Simulation summary

r2SCAN+rVV10 predicts that Eu2PI (#166) has a vibrational free energy F_vib at T = 50 K of 21 meV/atom, a vibrational free energy F_vib at T = 100 K of 14 meV/atom, a vibrational free energy F_vib at T = 200 K of -14 meV/atom, a vibrational free energy F_vib at T = 298 K of -53 meV/atom, a vibrational free energy F_vib at T = 600 K of -218 meV/atom and a vibrational free energy F_vib at T = 1000 K of -496 meV/atom.

r2SCAN predicts that alpha-KErW2O8 has a vibrational free energy F_vib at T = 50 K of 68 meV/atom, a vibrational free energy F_vib at T = 100 K of 66 meV/atom, a vibrational free energy F_vib at T = 200 K of 56 meV/atom, a vibrational free energy F_vib at T = 298 K of 37 meV/atom, a vibrational free energy F_vib at T = 600 K of -54 meV/atom and a vibrational free energy F_vib at T = 1000 K of -229 meV/atom.